osbornite (TiN) (+2.25% biaxial strain in the (001) plane) was studied in PBE, where its ρ_calc equals 5.179 g/cm^3, its avg. NN distance rNN equals 2.104 Å, its minimum first-shell distance around N equals 2.104 Å, its first-shell N bond distance (max.) equals 2.171 Å and its (001) out-of-plane strain equals -0.949 %. When unstrained TiN (cubic, Fm-3m) is measured, the density is 5.4 g/cm³ (293 K).

Within PBEsol, the tantalum nickel silicide TaNiSi2 [#139] (at 2.5 GPa) is found to have a unit-cell edge length a of 3.619 Å, a c-axis length of 8.005 Å, a ρ_calc of 9.372 g/cm^3, an avg. NN distance rNN of 2.559 Å, a minimum first-shell distance around Si of 2.559 Å and a first-shell Si bond distance (max.) of 2.698 Å.

Within PBEsol, a two-dimensional (2D) nanosheet of ZrSeTe (+1.5% biaxial strain in its plane) is found to have an avg. NN distance rNN of 2.746 Å, a geometric thickness (center to center of the outermost atoms) of 3.318 Å, a minimum first-shell distance around Te of 2.909 Å and a first-shell Te bond distance (max.) of 2.909 Å.

Within rSCAN, a two-dimensional (2D) nanosheet of Co2AsI is found to have a DOS near EF (about ±0.2 eV) of 0.923 states/eV per atom.

high quartz (SiO2) (+1.5% shear strain between [11-20] and [1-100]) was studied in PBE, where its avg. NN distance rNN equals 1.623 Å, its minimum first-shell distance around Si equals 1.622 Å and its first-shell Si bond distance (max.) equals 1.625 Å.

HfZr3S2Se6 [Pm] (-3% uniaxial strain along [010]) was studied in SevenNet-0+D3(BJ) (machine-learned potential), where its strain energy equals 5.903 meV/atom and its uniaxial stress σ (positive in tension) equals -2.700 GPa.

Within PBE+U, the gadolinium platinum phosphide GdPt4P6 [#15] is found to have a largest single-site spin moment (m_max) of 6.930 μ_B.

Within PBEsol, the yttrium ruthenium silicide YRu3Si2 [#191] (-3% biaxial strain in the (0001) plane, other dimensions held) is found to have a computed Eg of 0.00 eV.

Within LDA (VWN), intermetallic Ni2TlAl [#123] is found to have a DOS near EF (about ±0.2 eV) of 0.477 states/eV per atom and a mean magnitude of the group velocity on the Fermi surface of 6.520 10⁵ m/s.

Within PET-OMAD-S (machine-learned potential), TaSiC2 [P3m1] (P3m1 order with 12% unlike pairs) is found to have an energy measured from that of the P3m1 ordering with an unlike-pair fraction of 25% of -55.10 meV/atom.

Ge2SbGaS5 [#156] was studied in HSE06, where its computed minimum direct band gap equals 0.822 eV.

Within r2SCAN, Na2MgPb [P63/mmc] is found to have an E_f of -0.25 eV atom⁻¹.